Computed values

PBE+D3(BJ) gives InGa3Se2S2 in No. 156 (-3% [1-100] uniaxial strain) a ⟨ε⊥⟩ of 0.696 %.

r2SCAN gives ordered Cr2S1.5Se1.5 in No. 146 (-0.8% [0001] uniaxial strain) a ⟨ε⊥⟩ of 0.184 %.

PBEsol predicts that ordered Mg0.5Zn0.5Se in No. 156 (+2.25% [0001] uniaxial strain) has a ⟨ε⊥⟩ of -0.630 %.

PBEsol gives Zn2SSe in P3m1 (-1% uniaxial strain along [0001]) a ⟨ε⊥⟩ of 0.256 %.

r2SCAN gives stannite-type Cu2HgSnSe4 (+1.5% [001] uniaxial strain) a ⟨ε⊥⟩ of -0.596 %.

PBEsol gives Fe12Pt3Pd in No. 139 (+1% [001] uniaxial strain) a ⟨ε⊥⟩ of -0.430 %.

PBE+D3(BJ) predicts that BiSbSe3 in No. 160 (-1.5% [11-20] uniaxial strain) has a ⟨ε⊥⟩ of 0.490 %.

PBE+D3(BJ) predicts that TlGaSeTe in P-6m2 (-1.5% uniaxial strain along [1-100]) has a ⟨ε⊥⟩ of 0.592 %.